α-Al2O3 in R-3c, Os on Al's site, charge +1, spin 1, about C1 symmetry, nucleus: Os with 6 O at 1.94 to 2.02 Å, part of the defect and with the most spin | PBEsol on HSE06 geometries (remark: transition-metal guests' couplings missed their lab check; not fully relaxed; much of the isotropic part may be the PAW potential's error; the PAW potential made test molecules' isotropic parts too large; the orbital term is left out, and may be large; the isotropic part lacks core polarization) | isotropic ¹⁸⁹Os hyperfine coupling a -212 MHz
single W adatom on Al(111) with 0.25 ML Ag substituted into the top layer | r2SCAN+rVV10 (remark: a lower site may have been missed; functionals disagree on its spin; the added element's arrangement is assumed) | distance to the nearest Al atom (at the easiest hop's saddle) 2.42 Å | height above the clean surface's outermost atom (at the easiest hop's saddle) 1.63 Å | magnitude of its Hirshfeld spin moment (at the easiest hop's saddle) 2.48 μB
heterobilayer of SnSSe over GaSe, AbbA BcA stacked, with the SnSSe layer's S, Sn and Se planes in that order going up, stacking sequence read from the bottom up, capital letters denote anions, lattice-matched by strain | optB86b-vdW (remark: not checked against measurements) | electrostatic potential step (vacuum above minus below) 152.0 mV | interlayer shear mode of rigid layers 16.4 cm-1 | interlayer breathing mode of rigid layers 27.8 cm-1
amorphous oxide of In and Ga in the atomic ratio 1:2, In atom (bonded to 5 O; 2.99 Å from the defect) at an O vacancy with two H 3.5 and 4.1 Å away (charge 0; as two H on metals; the missing O was bonded to 1 In and 2 Ga; the metals nearest to the vacant site are Ga at 2.0 Å, In at 2.0 Å, Ga at 2.3 Å, In at 3.0 Å and In at 3.5 Å) | r²SCAN (remark: not checked against measurements; a learned potential made the glass; with the core hole its sign may differ) | initial-state In 1s binding-energy shift (relative to its element's mean in the defect-free film) 0.20 eV | initial-state In 1s binding-energy shift (relative to the same atom without the defect) 0.05 eV